Simulation summary

HISS predicts that a Zn-on-Ga antisite defect neighboring a substitutional N impurity at the O site in indium gallium zinc oxide (space group P2/m) (cation-ordered structure, O site coordinated by 2 Ga + 2 Zn, average distance 1.99 Å, total magnetic moment 2 μB for q = 0 and 1 μB for q = -1, metastable configuration for q = -1) (remark: one charge is never the lowest (negative U); the pair isn't bound at some charges; such values missed their lab check) has a relaxation energy in charge state 0, from the equilibrium geometry of charge state -1 of 0.94 eV, an electron–phonon coupling strength (Huang–Rhys factor) in charge state 0, from the geometry of charge state -1 of 26, an effective harmonic phonon energy of the q = 0 potential energy curve in the 0/-1 configuration coordinate diagram of 30 meV, a relaxation energy in charge state -1, from the equilibrium geometry of charge state 0 of 1.10 eV, an electron–phonon coupling strength (Huang–Rhys factor) in charge state -1, from the geometry of charge state 0 of 28 and an effective harmonic phonon energy of the q = -1 potential energy curve in the 0/-1 configuration coordinate diagram of 35 meV.
optB88-vdW on rev-vdW-DF2 geometries predicts that an ordered monolayer of the alcohol C10H5F17O (R-OH → RO* + ½ H2, R = 1H,1H,2H,2H-perfluorodecyl) on bare Au(111) substrate (remark: not checked against measurements; without the herringbone reconstruction; a small difference, which magnifies errors) has a ΔE_rxn per additional molecule for a coverage change from 2.29 to 2.75 nm⁻² (exothermic if negative) of -0.3 eV and a ΔE_rxn per additional molecule for a coverage change from 2.75 to 3.43 nm⁻² (exothermic if negative) of -0.6 eV.
HSE06 on r2SCAN+rVV10 geometries gives AcBbA BcCaB-stacked bilayer In2S3 (α-In2Se3 structure) with the tetrahedral sides facing each other (under -4% biaxial strain, stacking listed bottom to top, anions in uppercase) (remark: not checked against measurements; a layer's own planes slip at some shifts, so it may keep its form only by symmetry) a valence band maximum at the Γ point with respect to the top-surface vacuum level of -7.457 eV, a proportion of the valence-band-edge state localised in layer 1 from the bottom of 100 %, a proportion of the valence-band-edge state localised in layer 2 from the bottom of 0.00 %, an E_CBM(Γ) − E_vac (top side) of -5.620 eV, a projected weight of the lowest-energy conduction band state on layer 1 from the bottom of 49 % and a projected weight of the lowest-energy conduction band state on layer 2 from the bottom of 51 %.
HSE06 on r2SCAN geometries predicts that an O atom (bonded to 2 Ga and 1 Zn; 2.73 Å from the defect) at an O vacancy holding two H (charge 0; as two H on metals; the missing O was bonded to 3 Ga; nearest metals Ga at 2.1 Å, Ga at 2.3 Å, Ga at 2.9 Å, Zn at 3.0 Å and Ga at 3.2 Å) in In-Ga-Zn oxide (amorphous, 1:4:1 metal atomic ratio) (remark: such values missed their lab check; a learned potential made the glass; includes a lasting rearrangement of the glass) has a ¹⁷O quadrupole coupling C_Q (eQV_zz/h) of 4.20 MHz.